First-principles data

HSE06 hybrid DFT run on monoclinic HfO2 (P21/c), Sr on Hf's site next to interstitial Cu, charge +2, spin 1/2, about C1 symmetry, nucleus: Sr with 7 O at 2.28 to 2.53 Å, part of the defect, 2.37 Å from the atom with the most spin (remark: the isotropic part lacks core polarization) finished: ⁸⁷Sr Fermi contact constant a = -17.8 MHz, axial hyperfine constant b(⁸⁷Sr) (with A∥ = a + 2b) = -5.68 MHz